DFT results

Compound; Space group; Theory; Remark; Result
PtNiCuAl3; P4mm, #99; rev-vdW-DF2; -; V/N 13.2 Å^3/atom
LaSc2N; R-3m, #166; MS-PBEl; -; "N(E) within ~0.2 eV of EF 1.106 states/eV per atom; average band velocity magnitude at EF 2.963 10⁵ m/s"
HfZr4MoN6; P3m1, #156; DFT-PBEsol; -; "ρab (phonon-limited, 300 K) 132.8 μΩ cm; ρc (phonon-limited, 300 K) 121.5 μΩ cm; dimensionless electron–phonon coupling λel-ph 1.303; mean free path of electrons at room temperature 3.390 nm"
Zr3P4; I-43d; PET-OMat-S (machine-learned potential); -; "Voigt–Reuss–Hill shear modulus 55.40 GPa; E_Hill 145.4 GPa; single-crystal elastic constant C11 204.4 GPa; single-crystal elastic constant C12 91.91 GPa; single-crystal elastic constant C44 54.86 GPa; Voigt-Reuss-Hill Poisson ratio ν_VRH 0.313"
BaAu2Ga2; I4/mmm; SOGGA; -; lowest q = 0 optical phonon frequency ν_opt (minus sign if imaginary) 60.05 cm⁻¹
GeSi6C; P-42m, #111; MS2; doubtful: it includes the strain energy of another functional's geometry; formation energy 0.21 eV per atom
TaWSe3S; Pm, #6; r2SCAN+D3(BJ); -; N(E) within ~0.2 eV of EF 0.461 states/eV per atom
Ga2BP3; I-4m2, #119; DFT-PBEsol; doubtful; static dielectric constant ε0 12.6